Simulation summary

Ge2Te3I4 [P-3m1] / r2SCAN+D4 / electron effective mass m* 0.24 mₑ
cesium silver lead chloride Cs2AgPbCl5 [Ima2] / DFT (r2SCAN) / electron effective mass m* 0.52 mₑ
lithium thorium nitride Li2ThN2 [P-3] / r2SCAN+rVV10 / electron effective mass m* 1.45 mₑ
NbTe4I [C2/m] / r2SCAN+D4 / electron effective mass m* 0.81 mₑ
LiCd2InTe4 [I-42m] / r2SCAN+rVV10 / electron effective mass m* 0.17 mₑ
lanthanum iron nitride LaFeN2 [P3121] / DFT (r2SCAN) / electron effective mass m* 2.96 mₑ
thallium tin sulfide Tl4SnS3 [I4cm] / r2SCAN+rVV10 / electron effective mass m* 0.34 mₑ
silver bismuth oxide Ag3BiO3 [I41] / DFT (r2SCAN) / electron effective mass m* 1.60 mₑ
BeS (beryllium sulfide) [P42/mnm] / DFT (r2SCAN) / electron effective mass m* 0.46 mₑ
SrPbS2 [P4/mmm] / DFT (r2SCAN) / electron effective mass m* 0.20 mₑ
BiSbIBr [C2/m] / r2SCAN+rVV10 / electron effective mass m* 0.26 mₑ
CuSH [R3m] / r2SCAN+rVV10 / electron effective mass m* 0.26 mₑ
Sb2AsS2 [C2/m] / r2SCAN+D4 / electron effective mass m* 0.23 mₑ
Dion–Jacobson layered perovskite rubidium calcium tantalate / DFT (r2SCAN) / electron effective mass m* 0.45 mₑ
ordered Ga0.6Al0.4Sb0.2As0.8 [Cm] / r2SCAN+rVV10 / electron effective mass m* 0.20 mₑ
ScTeI [F-43m] / r2SCAN+D4 / electron effective mass m* 0.76 mₑ
HgWO4 (mercury tungstate) [C2/c] / DFT (r2SCAN) / electron effective mass m* 0.80 mₑ
WO3 (tungsten trioxide) [P4/nmm] / r2SCAN+D4 / electron effective mass m* 0.29 mₑ; vs lab value: WO3 (P21/c): electron mass = 0.9 m_e (298 K, approximate value)
sodium zinc gallium telluride NaZn2GaTe4 [I-42m] / r2SCAN+rVV10 / electron effective mass m* 0.15 mₑ
Li2BaGeO4 [I-42m] / DFT (r2SCAN) / electron effective mass m* 0.48 mₑ
KTlBi2S4 [Imma] / r2SCAN+rVV10 / electron effective mass m* 0.19 mₑ
AgAlS2 (silver aluminum sulfide) [R3m] / r2SCAN+rVV10 / electron effective mass m* 0.33 mₑ
RaBaSn2O6 [P4/mmm] / DFT (r2SCAN) / electron effective mass m* 0.18 mₑ
CrVO4-type aluminum phosphate / DFT (r2SCAN) / electron effective mass m* 0.46 mₑ
lutetium gold oxide LuAuO2 [P63/mmc] / DFT (r2SCAN) / electron effective mass m* 0.64 mₑ
actinium cadmium tin hydride AcCdSnH [P3m1] / r2SCAN+rVV10 / electron effective mass m* 0.23 mₑ
strontium palladium oxide Sr2PdO3 [Immm] / DFT (r2SCAN) / electron effective mass m* 0.51 mₑ
HfAsI [Pmmn] / r2SCAN+D4 / electron effective mass m* 0.88 mₑ
barium lead oxide BaPbO2 [C2/c] / DFT (r2SCAN) / electron effective mass m* 0.65 mₑ
Ga3O3(AsO4) [R3m] / DFT (r2SCAN) / electron effective mass m* 0.31 mₑ
strontium magnesium phosphide SrMg2P2 [P-3m1] / HSE06 with spin-orbit coupling where it matters / electron effective mass m* 0.39 mₑ
LaInOI2 [P4/nmm] / DFT (r2SCAN) / electron effective mass m* 0.70 mₑ